We ran r²SCAN+rVV10 on the Al(100) surface carrying 12.6 adsorbed bromine atoms per nm², with no termination before adsorption (cell area 1.27 nm²) (remark: a rebuilt layer, which a real surface needn't reach) and found that its initial mean Bader charge on lifted surface Al with 4 bonds to added Br is 0.00 e and its final mean Bader charge on lifted surface Al with 4 bonds to added Br is 2.37 e.
We ran r²SCAN+rVV10 on fluorinated α-Al₂O₃(0001) with 15.3 μ-F per nm², after adsorbing 5.8 HF/nm² (cell area 1.37 nm²) (remark: a rebuilt layer, which a real surface needn't reach) and found that its initial mean Bader charge on lifted surface Al with 3 bonds to added F is 2.62 e, its final mean Bader charge on lifted surface Al with 3 bonds to added F is 2.65 e, its mean length of the intact back bonds to F before the modification (lifted surface Al bonded to 3 F of the added atoms) is 1.816 Å and its mean length of the intact back bonds to F after the modification (lifted surface Al bonded to 3 F of the added atoms) is 1.815 Å.
When the Ru(10-10) surface carrying 26.2 adsorbed fluorine atoms per nm², with no termination before adsorption (cell area 0.92 nm²) is calculated with r²SCAN+rVV10 (remark: a rebuilt layer, which a real surface needn't reach; its electronic state is in doubt; r2SCAN+rVV10's magnetism here may be an artefact), the initial mean Bader charge on lifted surface Ru with 6 bonds to added F is -0.04 e, the final mean Bader charge on lifted surface Ru with 6 bonds to added F is 2.04 e, the bond length d_avg before modification (unbroken backbonds to Ru neighbors, lifted surface Ru coordinated to 6 added F) is 2.697 Å and the avg. d(Ru–Ru) of intact backbonds after modification (lifted surface Ru bound to 6 added F) is 3.069 Å.
We ran r²SCAN+rVV10 on Cl-exchanged Ge(100)-(2×1):H (one H per dimer atom) with 3.1 H per nm² converted to Cl (cell area 1.28 nm²) and found that its pre-modification mean Bader charge of surface Ge that becomes bonded to 1 added Cl is 0.31 e, its mean Bader charge of surface Ge bonded to 1 added Cl, after modification is 0.48 e, its mean interatomic distance, prior to modification, along the Ge–Ge back bonds that stay intact, for surface Ge binding 1 added Cl is 2.463 Å and its average length of the unbroken Ge–Ge back bonds after surface modification, for surface Ge atoms with 1 added Cl attached is 2.468 Å.
We ran r²SCAN+rVV10 on initially bare InP(110), after adsorbing 20.4 F per nm² (1.47 nm² cell) (remark: a rebuilt layer, which a real surface needn't reach) and found that its pre-modification mean Bader charge of surface P that becomes bonded to 6 added F is -0.82 e and its mean Bader charge of surface P bonded to 6 added F, after modification is 4.02 e.
When initially bare rutile SnO2(110), after replacing 0.8 O per nm² by S (cell area 1.29 nm²) is calculated with r²SCAN+rVV10 (remark: sensitive to the slab's thickness), the pre-modification mean Bader charge of surface Sn that becomes bonded to 1 added S is 2.57 e, the mean Bader charge of surface Sn bonded to 1 added S, after modification is 2.40 e, the average initial length of the Sn–O back bonds left unbroken by the modification, for surface Sn atoms that bond to 1 added S is 2.104 Å and the mean bond distance from surface Sn carrying 1 added S to its back-bonded O neighbors, intact bonds, after modification is 2.102 Å.
We ran r²SCAN+rVV10 on initially bare Ir(100), after adsorbing 27.2 O per nm² (1.18 nm² cell) (remark: a rebuilt layer, which a real surface needn't reach) and found that its initial mean Bader charge on lifted surface Ir with 4 bonds to added O is -0.06 e, its final mean Bader charge on lifted surface Ir with 4 bonds to added O is 1.47 e, its bond length d_avg before modification (unbroken backbonds to Ir neighbors, lifted surface Ir coordinated to 4 added O) is 2.711 Å and its avg. d(Ir–Ir) of intact backbonds after modification (lifted surface Ir bound to 4 added O) is 2.687 Å.
When initially bare (111)-oriented Cu₂O after a surface uptake of 4.8 × 10¹⁴ HCl/cm² (cell area 1.24 nm²) is calculated with r²SCAN+rVV10 (remark: a rebuilt layer, which a real surface needn't reach), the pre-modification mean Bader charge of surface Cu that becomes bonded to 1 added Cl is 0.51 e, the mean Bader charge of surface Cu bonded to 1 added Cl, after modification is 0.51 e, the mean length of the intact back bonds to Cu, O before the modification (surface Cu bonded to 1 Cl of the added atoms) is 2.422 Å and the mean length of the intact back bonds to Cu, O after the modification (surface Cu bonded to 1 Cl of the added atoms) is 2.584 Å.